[DFT (r2SCAN)] amorphous In-Ga-Zn oxide (In:Ga:Zn = 1:1:2), In atom (bonded to 6 O; to 5 O without the defect; 2.87 Å from the defect) at interstitial H (charge -1; as a hydroxyl; nearest metals Ga at 2.5 Å, Zn at 2.8 Å, In at 2.9 Å, Ga at 3.0 Å and Zn at 3.3 Å) (remark: such values missed their lab check, which had only other elements; a learned potential made the glass; metals trap two of the electrons, and in HSE06 such forms are almost never as stable as charge +1; includes a lasting rearrangement of the glass): QCC C_Q for In-115 = -203 MHz, quadrupolar asymmetry parameter η_Q = 0.04
[LAK on r²SCAN geometries] non-crystalline In–Ga–Zn oxide with [In]:[Ga]:[Zn] = 2:1:1, In atom (bonded to 5 O; 3.10 Å from the defect) at interstitial H (charge -1; as H on metal; nearest metals Ga at 1.8 Å, In at 2.0 Å, Zn at 2.5 Å, In at 3.1 Å and Ga at 3.2 Å) (remark: such values missed their lab check, which had only other elements; a learned potential made the glass; usually not the lowest form at this charge; the sign means little, as η is near 1): QCC C_Q for In-115 = -218 MHz
[HSE06 on r²SCAN geometries] amorphous indium gallium oxide with an atomic In:Ga ratio of 2:1, In atom (bonded to 6 O at 2.16 to 2.31 Å), defect-free, quenched sample 1 (remark: such values missed their lab check, which had only other elements; a learned potential made the glass): QCC C_Q for In-115 = -97 MHz
[DFT (r2SCAN)] InGaZnO4 (amorphous), In atom (bonded to 5 O; to 4 O without the defect; 2.72 Å from the defect) at interstitial H (charge +1; as a hydroxyl; nearest metals Ga at 2.5 Å, Zn at 2.6 Å, Zn at 2.7 Å, In at 2.7 Å and Zn at 3.1 Å) (remark: such values missed their lab check, which had only other elements; a learned potential made the glass): QCC C_Q for In-115 = -376 MHz, quadrupolar asymmetry parameter η_Q = 0.50